Computed values

crystal & case & method & remark & result \\
\hline
uncovered (111) face of CoSi2 with a terminal silicon–cobalt–silicon trilayer & surface Co atom (bonded to 7 Si, and to Ni of the adsorbate; 0.5 Å below the adsorbate-free surface's top heavy atom) beside intact adsorbed NiCp2, 0.91 nm⁻² coverage & r²SCAN ΔSCF on r²SCAN+rVV10 geometries & its lab check passed, but had no case like this; partly dissociated, with a bond stretched by over 18%; its calibration, in a metal, may not carry over & core-level Co 2p3/2 binding energy (from the Fermi level, calibrated to one measured line) 778.28 eV \\
bare Co(0001) & surface Co atom (bonded to 9 Co, and to Cl of the adsorbate; 0.1 Å above the adsorbate-free surface's top heavy atom; one of 8 alike) beside the adsorbed product of the step TaCl5 → TaCl4* + Cl*, coverage 1.19 per nm² & RPBE ΔSCF on r²SCAN+rVV10 geometries & its lab check passed, but had no case like this; its calibration, in a metal, may not carry over; the product may have lower forms; about the mean of a spin-split line & core-level Co 2p3/2 binding energy (from the Fermi level, calibrated to one measured line) 778.08 eV \\
adsorbate-free Ir (111) facet & Co atom (bonded to N and 3 C) of intact adsorbed Co(CO)3(NO), 0.98 nm⁻² coverage & r²SCAN ΔSCF on r²SCAN+rVV10 geometries & its lab check passed, but had no case like this; its calibration, in a metal, may not carry over; at best metastable, as a reacted form is lower; less sure for a transition metal in a compound & core-level Co 2p3/2 binding energy (from the Fermi level, calibrated to one measured line) 779.07 eV \\
adsorbate-free Mo (110) facet & Co atom (bonded to 3 C and N, and to 3 Mo of the surface) of intact adsorbed Co(CO)3(NO), 0.89 nm⁻² coverage & PBEsol ΔSCF on r²SCAN+rVV10 geometries & its lab check passed, but had no case like this; its calibration, in a metal, may not carry over; less sure for a transition metal in a compound & core-level Co 2p3/2 binding energy (from the Fermi level, calibrated to one measured line) 779.27 eV \\
α-cristobalite SiO2(101) slab with single (Q3) silanols at a coverage of 4.9 nm⁻² & Co atom (in a molecule with no bond to the surface; bonded to 5 C and Co; one of 2 alike) of intact adsorbed dicobalt hexacarbonyl tert-butylacetylene, 0.61 nm⁻² coverage & r²SCAN ΔSCF on r²SCAN+rVV10 geometries & its lab check passed, but had no case like this; its calibration, in a metal, may not carry over; less sure for a transition metal in a compound & core-level Co 2p3/2 binding energy (from the vacuum level of the adsorbate-free surface, calibrated to one measured line) 786.53 eV \\